Simulation summary

[G0W0@r²SCAN (with r²SCAN's spin-orbit coupling added)] LuSF in P63/mmc: computed direct bandgap E_g,dir (G0W0 with SOC) = 5.28 eV, computed E_g,dir − E_g (G0W0+SOC) = 1.00 eV